Relaxed structures from a DFT study of interstitial Pd in MgZnO2 (Pmc21)

They can include metastable forms and reference structures, such as a clean host or a free molecule. Learned potentials proposed many of the starting structures, and made any amorphous part.

A periodic cell (Mg16O32PdZn16, charge +4), relaxed in DD-RSH-CAM with forces of up to 0.10 eV/Å left:
65
Lattice="-6.5291 5.614 5.1527 -6.5291 5.614 -5.1527 -6.5291 -5.614 5.1527" pbc="T T T"
O -6.25 4.801 -4.336
Mg -6.776 4.51 -2.344
O -4.883 3.953 -2.091
O -9.763 6.54 -1.956
O -8.352 3.681 -1.917
Mg -9.701 0.989 -0.162
Zn -11.391 9.253 -0.185
Mg -6.522 1.011 -0.01
Mg -3.246 1.007 -0.005
Zn -11.402 3.972 -0.043
Mg -9.76 6.591 0.002
Zn -8.252 3.736 0.064
Zn -4.964 3.724 0.134
O -6.567 4.71 0.51
O -11.413 7.483 0.543
O -8.171 1.865 0.588
O -4.884 1.878 0.583
O -12.998 4.743 0.699
O -9.805 4.741 0.666
O -11.376 1.614 0.766
Pd -11.328 -0.025 1.877
Zn -8.12 1.876 2.528
Mg -6.545 4.662 2.507
Zn -14.725 7.478 2.541
Zn -11.396 7.504 2.502
Mg -6.51 -0.92 2.57
Mg -3.317 -0.923 2.576
Zn -4.896 1.822 2.572
Zn -14.729 1.897 2.585
Mg -13.073 4.82 2.65
Mg -9.756 4.815 2.613
Zn -11.421 2.275 2.741
O -4.889 3.754 3.032
O -12.817 0.828 3.072
O -9.937 0.854 3.102
O -16.342 6.49 3.057
O -4.908 -1.864 3.196
O -6.552 0.929 3.194
O -14.682 3.784 3.169
O -8.17 3.764 3.162
O -13.048 6.69 3.176
O -9.767 6.674 3.182
O -7.96 -1.945 3.289
O -11.411 4.019 3.269
Mg -9.583 -1.081 3.418
Mg -6.565 -4.655 5.076
Zn -8.33 3.691 5.087
Mg -13.024 0.973 5.151
Mg -9.832 1.024 5.219
Mg -6.534 0.976 5.152
Zn -14.632 3.752 5.16
Zn -7.944 -1.952 5.275
Zn -11.445 3.872 5.253
O -9.748 -0.937 5.504
O -14.651 1.895 5.688
O -11.441 1.942 5.695
O -8.175 1.885 5.701
O -8.114 -3.791 5.801
O -16.523 4.821 5.827
O -13.106 4.767 5.766
O -9.761 4.757 5.773
Mg -9.775 -0.973 7.609
Zn -14.63 1.877 7.688
Zn -11.446 1.887 7.702
O -13.033 0.881 8.305

A periodic cell (Mg16O32PdZn16, charge +3, net moment 1 μB), relaxed in DD-RSH-CAM:
65
Lattice="-6.5291 5.614 5.1527 -6.5291 5.614 -5.1527 -6.5291 -5.614 5.1527" pbc="T T T"
Mg -9.752 4.656 -2.589
Mg -6.51 4.557 -2.437
O -8.172 3.686 -2.021
O -4.844 3.721 -1.985
O -9.811 6.518 -2.025
Mg -9.765 0.937 0.021
Mg -6.57 0.949 0.026
Zn -11.37 3.732 -0.032
Zn -8.18 3.735 -0.018
Zn -4.883 3.755 -0.014
Mg -9.8 6.564 -0.043
Zn -11.371 9.354 0.003
Mg -3.498 1.11 0.112
Mg -13.007 6.445 0.052
O -6.525 4.732 0.46
O -13.017 4.584 0.623
O -9.768 4.722 0.586
O -11.416 7.459 0.595
O -11.257 1.929 0.719
O -8.163 1.884 0.651
O -5.046 1.933 0.681
O -13.059 10.278 0.684
Mg -12.858 1.004 0.899
Mg -6.42 4.622 2.401
Mg -9.829 4.694 2.515
Mg -9.766 -0.946 2.592
Mg -6.49 -0.95 2.587
Zn -8.12 1.779 2.6
Mg -16.303 4.63 2.594
Mg -13.028 4.639 2.591
Zn -11.456 7.482 2.56
Zn -14.756 1.894 2.703
Zn -4.949 1.883 2.659
Zn -11.209 1.966 2.708
Zn -14.697 7.37 2.684
O -13.007 0.938 2.965
O -8.128 -1.856 3.14
O -4.854 -1.883 3.119
O -14.662 3.745 3.161
O -11.374 3.803 3.232
O -4.887 3.761 3.183
O -16.367 6.488 3.212
O -13.022 6.5 3.219
O -9.735 6.549 3.25
O -9.716 0.905 3.281
O -6.531 0.902 3.25
O -8.092 3.964 3.293
Pd -8.033 5.654 4.402
Zn -8.109 -1.894 5.105
Mg -13.031 0.986 5.056
Mg -9.788 0.837 5.236
Zn -11.411 3.74 5.181
Zn -14.66 3.8 5.154
Zn -8.047 3.421 5.41
O -8.13 -3.93 5.631
O -14.676 1.872 5.611
O -9.552 4.799 5.643
O -9.754 -1.036 5.779
O -8.133 1.641 5.846
O -11.408 1.847 5.757
O -16.301 4.698 5.783
O -13.001 4.703 5.779
Zn -14.711 1.982 7.557
Zn -11.426 1.847 7.768
O -13.228 0.82 8.295

A periodic cell (Mg16O32PdZn16, charge +2, net moment 2 μB), relaxed in DD-RSH-CAM with forces of up to 0.11 eV/Å left:
65
Lattice="-6.5291 5.614 5.1527 -6.5291 5.614 -5.1527 -6.5291 -5.614 5.1527" pbc="T T T"
Mg -6.519 4.687 -2.614
O -8.169 3.822 -2.004
O -4.882 3.812 -2.006
O -9.917 6.455 -1.915
Zn -11.327 3.791 -0.203
Mg -9.821 0.957 -0.046
Mg -3.257 0.956 -0.021
Zn -8.175 3.738 -0.02
Zn -4.89 3.735 -0.024
Mg -13.042 6.552 -0.006
Zn -11.433 9.334 0.003
Mg -6.543 1.026 0.058
Mg -9.856 6.537 0.051
O -11.519 1.881 0.299
O -8.214 1.865 0.596
O -4.868 1.86 0.601
O -6.533 4.646 0.57
O -9.81 4.676 0.601
O -11.448 7.462 0.615
O -13.062 10.297 0.571
O -13.033 4.628 0.655
Pd -12.89 2.679 1.713
Mg -9.78 -0.951 2.534
Mg -3.266 -0.962 2.513
Mg -6.56 -0.949 2.521
Mg -6.535 4.578 2.518
Zn -8.159 1.856 2.578
Zn -4.953 1.86 2.577
Mg -16.32 4.621 2.596
Mg -9.798 4.645 2.563
Zn -11.41 7.547 2.591
Zn -14.685 7.56 2.603
Mg -13.069 4.906 2.721
Zn -14.91 1.771 2.779
O -4.91 -1.876 2.999
O -8.161 -1.892 3.118
O -14.608 3.708 3.105
O -11.486 3.736 3.148
O -16.312 6.523 3.105
O -6.545 0.882 3.184
O -13.069 0.97 3.196
O -8.18 3.732 3.154
O -4.894 3.73 3.167
O -9.802 6.523 3.167
O -9.671 0.83 3.322
O -13.054 6.685 3.263
Zn -11.262 1.783 3.407
Mg -6.55 -4.796 4.923
Zn -8.217 -1.867 5.065
Zn -8.147 3.708 5.137
Zn -14.705 3.758 5.15
Zn -11.437 3.83 5.244
Mg -13.126 0.899 5.25
Mg -9.669 0.862 5.313
O -11.398 1.838 5.554
O -14.743 1.864 5.667
O -16.327 4.707 5.716
O -13.087 4.732 5.704
O -9.774 4.704 5.715
O -8.079 -3.779 5.758
O -9.775 -0.992 5.801
O -8.104 1.848 5.785
Zn -11.425 1.832 7.681
Zn -14.732 1.852 7.66
O -13.078 0.87 8.133

A periodic cell (Mg16O32PdZn16, charge +1, net moment 1 μB), relaxed in DD-RSH-CAM with forces of up to 0.11 eV/Å left:
65
Lattice="-6.5291 5.614 5.1527 -6.5291 5.614 -5.1527 -6.5291 -5.614 5.1527" pbc="T T T"
Mg -6.531 4.634 -2.497
O -8.246 3.702 -2.199
O -4.813 3.707 -2.193
O -9.803 6.548 -1.975
O -6.535 4.775 -0.306
Zn -8.219 3.705 -0.199
Zn -4.847 3.716 -0.189
Mg -9.763 0.963 -0.046
Mg -6.528 0.975 -0.001
Mg -3.296 0.967 -0.042
Zn -11.412 3.791 -0.033
Mg -9.742 6.537 -0.009
Zn -11.249 9.256 0.226
Mg -13.059 1.045 0.376
O -11.338 1.919 0.527
O -13.056 10.245 0.538
O -8.15 1.904 0.562
O -4.909 1.91 0.564
O -13.056 4.687 0.594
O -9.734 4.678 0.587
O -11.396 7.374 0.583
Pd -6.597 5.527 1.57
Zn -14.83 1.957 2.476
Zn -11.279 1.961 2.47
Mg -9.736 -0.906 2.556
Mg -6.527 -0.92 2.55
Mg -3.323 -0.91 2.551
Zn -8.137 1.909 2.57
Zn -4.915 1.908 2.572
Mg -13.055 4.664 2.558
Mg -9.733 4.66 2.574
Zn -14.7 7.399 2.55
Zn -11.419 7.403 2.554
O -13.054 1.037 2.72
O -8.138 -1.833 3.141
O -4.919 -1.841 3.136
O -14.705 3.784 3.147
O -11.406 3.786 3.145
O -16.356 6.519 3.149
O -9.779 0.938 3.178
O -6.526 0.936 3.158
O -13.059 6.521 3.188
O -9.763 6.523 3.153
O -8.187 3.726 3.327
O -4.858 3.722 3.334
Mg -6.519 4.558 3.747
Mg -13.042 1.192 4.651
Zn -8.173 -1.818 5.127
Mg -9.838 0.926 5.144
Mg -6.526 0.927 5.122
Zn -14.659 3.779 5.135
Zn -11.45 3.78 5.134
Zn -8.331 3.646 5.373
O -8.249 -3.692 5.683
O -9.851 -0.933 5.741
O -8.184 1.763 5.731
O -14.613 1.854 5.682
O -11.487 1.862 5.679
O -13.056 4.727 5.744
O -16.245 4.739 5.766
O -9.865 4.742 5.761
Mg -9.85 -0.956 7.726
Zn -14.698 1.912 7.775
Zn -11.43 1.897 7.757
O -13.065 0.918 8.548

A periodic cell (Mg16O32PdZn16), relaxed in DD-RSH-CAM with forces of up to 0.28 eV/Å left:
65
Lattice="-6.5291 5.614 5.1527 -6.5291 5.614 -5.1527 -6.5291 -5.614 5.1527" pbc="T T T"
Mg -6.396 4.757 -2.782
O -8.033 3.81 -2.277
O -4.91 3.765 -1.996
O -9.802 6.518 -1.961
Zn -7.55 4.034 -0.481
Zn -11.459 9.321 -0.079
Mg -9.899 0.798 -0.043
Mg -6.524 0.858 0
Mg -3.29 0.955 0.038
Zn -11.583 3.725 -0.039
Zn -4.778 3.717 -0.01
Mg -13.071 6.532 0.032
Mg -9.854 6.612 0.006
O -13.045 10.33 0.473
O -11.539 1.778 0.579
O -4.935 1.848 0.588
O -13.15 4.675 0.627
O -6.287 4.832 0.614
O -11.485 7.504 0.596
O -8.194 1.428 0.698
Pd -9.254 3.14 0.73
O -10.195 4.914 0.78
Mg -9.789 -0.957 2.562
Mg -6.548 -0.956 2.566
Mg -3.271 -0.956 2.575
Zn -4.919 1.837 2.579
Zn -14.694 1.854 2.592
Zn -11.414 1.883 2.566
Mg -13.071 4.646 2.584
Mg -6.551 4.658 2.569
Zn -14.704 7.443 2.566
Zn -11.447 7.484 2.575
Zn -8.165 1.829 2.685
Mg -9.845 4.72 2.711
O -8.171 -1.87 3.148
O -4.915 -1.862 3.144
O -4.904 3.732 3.104
O -13.057 0.912 3.188
O -9.832 0.884 3.221
O -6.519 0.887 3.226
O -14.702 3.736 3.176
O -11.465 3.739 3.217
O -8.164 3.769 3.241
O -16.338 6.494 3.153
O -13.071 6.522 3.188
O -9.815 6.593 3.244
Mg -6.612 -4.666 5.073
Zn -8.18 -1.901 5.134
Mg -9.8 0.925 5.173
Mg -13.002 1.057 5.151
Zn -14.706 3.734 5.159
Zn -11.415 3.74 5.184
Zn -8.174 3.729 5.207
O -14.702 1.834 5.72
O -8.174 1.832 5.738
O -8.195 -3.768 5.755
O -9.754 -0.934 5.763
O -11.38 1.883 5.764
O -16.38 4.589 5.755
O -13.057 4.628 5.768
O -9.807 4.711 5.766
Mg -9.791 -0.983 7.709
Zn -14.723 1.866 7.703
Zn -11.431 1.861 7.736
O -13.086 0.929 8.28

A periodic cell (Mg16O32PdZn16, charge +2), relaxed in DD-RSH-CAM with forces of up to 0.14 eV/Å left:
65
Lattice="-6.5291 5.614 5.1527 -6.5291 5.614 -5.1527 -6.5291 -5.614 5.1527" pbc="T T T"
Mg -6.563 4.654 -2.604
O -8.162 3.74 -1.952
O -9.758 6.533 -1.976
O -4.996 3.728 -1.93
Mg -3.257 0.944 -0.058
Mg -9.986 1.05 -0.089
Mg -6.341 1.047 -0.089
Zn -11.407 3.75 0.029
Zn -8.162 3.731 -0.002
Zn -4.917 3.747 0.03
Mg -9.836 6.452 -0.006
Mg -13.057 6.666 0.036
Zn -11.46 9.379 0.013
O -8.164 1.563 0.518
O -13.066 4.746 0.471
O -11.53 1.921 0.611
O -4.796 1.917 0.611
O -9.774 4.622 0.646
O -6.55 4.62 0.648
O -11.377 7.498 0.571
O -13.09 10.327 0.585
O -10.104 -0.663 0.857
O -6.226 -0.67 0.852
Pd -8.164 -0.571 1.029
Zn -14.691 1.73 2.374
Mg -3.232 -0.96 2.548
Mg -13.021 4.715 2.462
Zn -11.398 7.508 2.541
Zn -11.462 1.904 2.593
Zn -8.162 1.867 2.619
Zn -4.861 1.903 2.593
Mg -9.797 4.658 2.606
Mg -6.526 4.657 2.608
Zn -14.691 7.482 2.604
O -8.164 -1.754 2.807
Mg -6.335 -0.85 2.822
Mg -9.991 -0.849 2.827
O -14.689 3.751 2.914
O -8.162 3.744 3.139
O -16.355 6.534 3.131
O -13.027 6.535 3.131
O -9.783 6.55 3.139
O -4.8 -1.885 3.22
O -13.095 0.92 3.177
O -11.473 3.797 3.181
O -4.849 3.796 3.182
O -9.822 1.029 3.253
O -6.501 1.027 3.251
Zn -14.678 3.157 4.631
Mg -6.538 -4.669 5.095
Mg -13.014 0.834 5.148
Zn -8.162 3.754 5.131
Zn -8.162 -1.831 5.194
Mg -9.795 1.052 5.191
Zn -11.391 3.764 5.165
O -8.162 -3.719 5.594
O -9.787 -0.869 5.624
O -14.688 1.701 5.708
O -11.475 1.883 5.723
O -9.763 4.713 5.737
O -8.161 1.9 5.778
Mg -9.83 -0.9 7.616
Zn -14.691 1.864 7.694
Zn -11.455 1.894 7.693
O -13.07 0.936 8.292

A periodic cell (Mg16O32PdZn16, charge +1, net moment 1 μB), relaxed in HSE06 with forces of up to 0.10 eV/Å left:
65
Lattice="-6.5291 5.614 5.1527 -6.5291 5.614 -5.1527 -6.5291 -5.614 5.1527" pbc="T T T"
Mg -6.473 4.692 -2.592
Mg -9.792 4.631 -2.499
O -9.798 6.653 -2.456
O -8.082 3.696 -2.18
O -4.871 3.757 -2.02
Mg -9.811 6.848 -0.519
O -9.786 4.798 -0.299
Zn -11.472 3.724 -0.167
Zn -8.105 3.711 -0.178
Mg -6.562 0.972 -0.057
Mg -9.794 0.983 0.003
Zn -4.906 3.79 -0.041
Mg -13.013 6.549 -0.004
Zn -11.408 9.403 -0.021
Mg -3.262 1.042 0.386
O -4.986 1.922 0.522
O -11.367 7.493 0.527
O -11.412 1.918 0.572
O -8.172 1.911 0.569
O -13.007 4.682 0.582
O -6.579 4.677 0.582
O -12.991 10.366 0.609
Pd -9.725 5.545 1.571
Mg -9.796 -0.931 2.546
Zn -14.538 1.959 2.475
Zn -5.056 1.964 2.467
Mg -6.583 -0.914 2.566
Zn -11.41 1.9 2.568
Zn -8.184 1.902 2.567
Mg -13.002 4.647 2.565
Mg -6.594 4.651 2.566
Zn -14.683 7.398 2.556
Zn -11.412 7.499 2.591
O -4.974 -1.913 2.98
O -8.186 -1.845 3.139
O -4.917 3.783 3.149
O -13.022 6.517 3.135
O -13.048 0.929 3.18
O -9.797 0.931 3.15
O -6.544 0.936 3.18
O -14.679 3.781 3.152
O -16.321 6.517 3.19
O -11.48 3.701 3.336
O -8.127 3.707 3.328
O -9.784 6.527 3.409
Mg -9.808 4.533 3.741
Mg -6.494 -4.635 5.101
Zn -8.151 -1.818 5.12
Mg -13.114 0.93 5.149
Mg -9.798 0.933 5.119
Zn -14.718 3.786 5.134
Zn -11.613 3.638 5.382
Zn -7.985 3.643 5.375
O -8.07 -3.686 5.681
O -9.795 -0.928 5.737
O -11.454 1.761 5.741
O -8.144 1.765 5.736
O -14.767 1.87 5.684
O -9.797 4.621 5.704
O -16.326 4.729 5.736
O -13.134 4.748 5.767
Mg -9.797 -0.955 7.705
Zn -11.427 1.789 7.714
Zn -14.686 1.904 7.764
O -13.089 0.907 8.293

A periodic cell (Mg16O32PdZn16, charge +1, net moment 1 μB), relaxed in DD-RSH-CAM with forces of up to 0.12 eV/Å left:
65
Lattice="-6.5291 5.614 5.1527 -6.5291 5.614 -5.1527 -6.5291 -5.614 5.1527" pbc="T T T"
Pd -6.472 5.518 -3.585
Mg -9.74 4.657 -2.583
O -9.757 6.52 -2.006
O -8.205 3.719 -1.818
O -4.868 3.723 -1.824
Mg -6.54 4.549 -1.389
Zn -11.37 9.319 -0.194
Mg -9.848 0.923 -0.013
Mg -6.533 0.93 -0.031
Mg -3.219 0.927 -0.013
Zn -11.455 3.779 -0.019
Mg -9.828 6.578 -0.048
Zn -8.336 3.643 0.229
Zn -4.732 3.647 0.225
O -11.503 1.857 0.526
O -8.194 1.759 0.584
O -4.873 1.762 0.58
O -6.534 4.636 0.556
O -13.061 4.725 0.588
O -9.87 4.741 0.611
O -11.438 7.52 0.565
Mg -13.059 4.693 2.548
Mg -9.853 -0.955 2.572
Mg -6.532 -0.945 2.553
Zn -8.168 1.788 2.557
Zn -4.887 1.785 2.553
Zn -14.681 1.893 2.602
Zn -11.423 1.907 2.618
Mg -16.262 4.703 2.551
Mg -9.853 4.709 2.553
Zn -14.672 7.521 2.573
Zn -11.449 7.522 2.572
Mg -6.528 4.638 2.671
O -8.245 3.707 2.963
O -4.811 3.703 2.958
O -8.179 -1.824 3.146
O -4.884 -1.825 3.148
O -14.666 3.768 3.137
O -11.449 3.777 3.141
O -9.826 0.908 3.151
O -6.528 0.908 3.188
O -16.312 6.548 3.175
O -13.061 6.549 3.156
O -9.807 6.554 3.175
O -13.051 0.909 3.394
Mg -6.542 -4.418 4.644
O -6.524 4.779 4.851
Zn -8.21 3.714 4.967
Zn -8.14 -1.831 5.132
Mg -9.759 0.968 5.109
Zn -14.703 3.792 5.122
Zn -11.413 3.795 5.128
Mg -6.529 0.975 5.151
Mg -13.057 1.045 5.518
O -8.098 -3.749 5.675
O -14.776 1.916 5.677
O -11.34 1.919 5.682
O -8.148 1.909 5.72
O -16.381 4.678 5.738
O -13.06 4.689 5.741
O -9.735 4.681 5.737
O -9.726 -0.87 5.761
Zn -14.835 1.964 7.624
Zn -11.286 1.961 7.63
O -13.061 1.042 7.868
